Calculated properties

RbNiO6I (P312) / PBEsol / computed band gap: 1.22 eV
rhombohedral intermetallic AgRu (#166) / PET-OMat-S (machine-learned potential) / formation energy: 0.55 eV per atom
tetragonal oxygen (#136), external pressure of 3 GPa / ωB97X / computed band gap: 8.42 eV
SrNb2Se6 (P-31m) / r2SCAN / onset of strong absorption (10 per μm): 0.997 eV / reflectance at 589 nm: 40.74 % / refractive index at 589 nm: 3.079 / extinction coefficient at 589 nm: 2.036 / refractive index at 193 nm: 1.654 / extinction coefficient at 193 nm: 1.365
orthorhombic ordered Sn0.5Si0.5O2 (#51) / OFR2 / volume: 22.2 Å³ per atom
tetragonal intermetallic CoAg2Cu2 (#139) / PBEsol / lattice constant a: 2.725 Å / lattice constant c: 17.91 Å / density: 10.03 g/cm³ / mean distance to the nearest neighbour: 2.548 Å / shortest distance from Cu to its first shell of neighbours: 2.453 Å / longest distance from Cu to its first shell of neighbours: 3.034 Å
orthorhombic intermetallic MoNiAg2Al6 (#38), uniaxial strain ε = -1% along [100] / PBEsol+DMFT / largest lasting moment of a d shell in the paramagnet: 0.109 μB / largest instantaneous moment of a d shell: 1.644 μB / mass enhancement of the quasiparticles: 1.069
monoclinic intermetallic Hf2FeCo6 (#12), (010) plane strained biaxially by +2% / PBEsol / volume: 12.5 Å³ per atom